Simulation summary

Crystal & Space group & Method & Computed least direct gap [eV] & Computed band gap with spin-orbit coupling [eV] \\
\hline
K2LiInBi2 & Ibam & HSE06 & 0.69 & 0.00 \\